Calculated properties

Calculations on NiHfO2F2 [I41md] with r²SCAN+U yield a formation energy of -3.0 eV per atom.
Calculations on Fe3Te [P4/nmm, tetragonal] with r²SCAN+rVV10 yield a formation energy of 0.0 eV per atom.